Calculated properties

Task: estimate the SOGGA11 result for In substituting for Ge in YMnGeO5 (P-1) (1 in 4) (remark: doubtful: it includes the strain energy of another functional's geometry).
Answer: energy of substitution 1.65 eV

Task: estimate the PBEsol result for Sb_Ge (site 1 of 2) in Y8Ge5Te (I-4) (site fraction 1/10).
Answer: energy of substitution -0.27 eV

Task: estimate the PBEsol result for Zn substituting for Al (site 1 of 4) in Al6As5Sb (Pmm2) (1 in 12).
Answer: energy of substitution 0.92 eV

Task: estimate the PET-OMat-S (machine-learned potential) result for C substituting for B in Mg2Sc2Ir4B (I4/mmm) (1 in 4).
Answer: energy of substitution 1.39 eV

Task: estimate the MACE-MPA-0 (machine-learned potential) result for Te_P in chalcopyrite cadmium silicon diphosphide (site fraction 1/16).
Answer: energy of substitution 0.55 eV

Q: What does HSE06 give for Au_Cu (4-fold site) in Ca2MgCu3As4 (P-4m2) (site fraction 1/12)?
A: The energy of substitution is 0.00 eV.

Task: estimate the r²SCAN result for Lu_La in LaCo4B4 (P4_2/n) (site fraction 1/4).
Answer: energy of substitution -0.68 eV

Q: What does HSE06 give for As substituting for V in WV2O6 (P42/mnm) (1 in 8)?
A: The energy of substitution is 5.28 eV.